First-principles data

crystal, system, theory, remark, result
NaCl-type GaN with 8.33% Li and 16.7% Hf substitution on the cation sublattice, "stress-free, one quasi-random Ga36Hf8Li4N48 cell", r2SCAN+rVV10, not checked against measurements, lattice constant a 4.296 Å
"layered hexagonal phase of AlN containing magnesium at 25% and vanadium at 12.5% of the cation sites, constrained to stay flat", "stress-free, one quasi-random Al30Mg12V6N48 cell", r2SCAN+rVV10, not checked against measurements, lattice constant a 3.359 Å; lattice constant c 4.178 Å
a (100) superlattice of anatase TiO2 and SnO2, "2 and 2 cation planes in turn, stress-free, space group Pmna, the ideal anatase cell's axes", LDA, not checked against measurements, lattice constant a 3.821 Å; lattice constant b 3.885 Å; lattice constant c 9.918 Å; volume per formula unit 36.81 Å³
zinc-blende-type ZnO alloyed with Mn at a cation fraction of 25%, "stress-free, one quasi-random Zn36Mn12O48 cell", PBEsol, not checked against measurements; an electronic state is unsure, lattice constant a 4.583 Å
layered hexagonal (held flat) GaN with Ca on 8.33% of the cation sites and Si on 8.33% of the cation sites, "clamped to the wurtzite phase's (0001) plane at 0% biaxial strain, one quasi-random Ga40Ca4Si4N48 cell", r2SCAN, not checked against measurements, lattice constant a 3.208 Å; lattice constant c 5.132 Å
layered hexagonal (held flat) GaN with Ca on 8.33% of the cation sites and Hf on 8.33% of the cation sites, "clamped to the wurtzite phase's (0001) plane at 0% biaxial strain, one quasi-random Ga40Ca4Hf4N48 cell", PBEsol, not checked against measurements, lattice constant a 3.266 Å; lattice constant c 4.999 Å
layered hexagonal (held flat) AlN with Fe on 8.33% of the cation sites, "stress-free, one quasi-random Al44Fe4N48 cell", LDA, not checked against measurements, lattice constant a 3.289 Å; lattice constant c 4.082 Å
Ba-alloyed SrTiO3 perovskite with 4 Ba on the Sr sublattice per 8 formula units, "one quasi-random cell, (110) film clamped to the lattice of SrRuO3, space group Ama2, pseudocubic axes a ≤ b", r2SCAN+rVV10, not checked against measurements; functionals give different space groups; for one orientation of the dopants, lattice constant a 3.944 Å; lattice constant b 3.944 Å; lattice constant c 3.910 Å; volume per formula unit 60.82 Å³; mean bond angle at the anions that join octahedra 174.7 degrees; largest deviation of a cell angle from 90° 1.0 degrees
"layered hexagonal phase of AlN containing zinc at 16.7% and zirconium at 16.7% of the cation sites, constrained to stay flat", "clamped to the wurtzite phase's (0001) plane at -2% biaxial strain, one quasi-random Al32Zn8Zr8N48 cell", r2SCAN, not checked against measurements, lattice constant a 3.161 Å; lattice constant c 4.845 Å
rock salt ZnO with Ca on 41.7% of the cation sites, "stress-free, one quasi-random Zn28Ca20O48 cell", PBEsol, not checked against measurements, lattice constant a 4.504 Å
NaCl-type AlN with 16.7% Mg and 16.7% Sn substitution on the cation sublattice, "stress-free, one quasi-random Al32Mg8Sn8N48 cell", PBEsol, not checked against measurements, lattice constant a 4.199 Å
perovskite-type CaTiO3 in which barium replaces 6 of the calcium atoms and zirconium replaces 6 of the titanium atoms in 8 formula units, "one quasi-random cell, stress-free, space group P1, pseudocubic axes a ≤ b ≤ c", r2SCAN+rVV10, not checked against measurements, lattice constant a 4.100 Å; lattice constant b 4.106 Å; lattice constant c 4.141 Å; volume per formula unit 69.70 Å³